DFT results

Within PET-OMat-S (machine-learned potential), In4AuLiLa2 [Amm2] is found to have a lowest ω_opt(Γ) (< 0 if imaginary) of 48.49 cm⁻¹.
Within DFT-PBEsol, Cu4Au3Rh [I4/mmm] is found to have a lowest ω_opt(Γ) (< 0 if imaginary) of 82.02 cm⁻¹.
Ta3SiC [Cmcm] was studied in MACE-MPA-0 (machine-learned potential), where its lowest ω_opt(Γ) (< 0 if imaginary) equals 79.87 cm⁻¹.
Within MACE-MPA-0 (machine-learned potential), La2AsBi [P4/mmm] is found to have a lowest ω_opt(Γ) (< 0 if imaginary) of 52.85 cm⁻¹.
Within SevenNet-0 (machine-learned potential), Ge4STe3 [R3m] is found to have a lowest ω_opt(Γ) (< 0 if imaginary) of 31.06 cm⁻¹.
Within DFT-HSE06, MgLiAsO4 [I-4] is found to have a lowest ω_opt(Γ) (< 0 if imaginary) of 200.8 cm⁻¹.
PtCoGeSi [Pmc21] was studied in PET-OMat-S (machine-learned potential), where its lowest ω_opt(Γ) (< 0 if imaginary) equals 71.12 cm⁻¹.
NiPt4Fe5 [Pmmm] was studied in MACE-MPA-0 (machine-learned potential), where its lowest ω_opt(Γ) (< 0 if imaginary) equals 44.19 cm⁻¹.
Within PET-MAD-S 1.6 (machine-learned potential), PdAg2O2 [Immm] (-2% biaxial strain in the (010) plane) is found to have a lowest ω_opt(Γ) (< 0 if imaginary) of 32.04 cm⁻¹.
LuAsSb [P4/nmm] was studied in DFT-r2SCAN, where its lowest ω_opt(Γ) (< 0 if imaginary) equals -28.04 cm⁻¹.
Within MACE-MPA-0 (machine-learned potential), LuCsO2 [R-3m] is found to have a lowest ω_opt(Γ) (< 0 if imaginary) of 50.62 cm⁻¹.
Within MACE-MPA-0 (machine-learned potential), NiRhMo2 [Pmmn] is found to have a lowest ω_opt(Γ) (< 0 if imaginary) of 81.27 cm⁻¹.
Within DFT-PBEsol, ordered Mg0.25Cd0.75Po [P-43m] is found to have a lowest ω_opt(Γ) (< 0 if imaginary) of 20.77 cm⁻¹.
Within DFT-r2SCAN, Cd2PdK2Cl8 [C2/m] is found to have a lowest ω_opt(Γ) (< 0 if imaginary) of -64.15 cm⁻¹.
gray elemental selenium was studied in rev-vdW-DF2 (remark: doubtful: it relaxed to a cell whose proportions differ from the given one's by over 8%), where its lowest ω_opt(Γ) (< 0 if imaginary) equals 121.8 cm⁻¹.
PtCrRuV [Pmmm] was studied in MACE-MPA-0 (machine-learned potential), where its lowest ω_opt(Γ) (< 0 if imaginary) equals 66.98 cm⁻¹.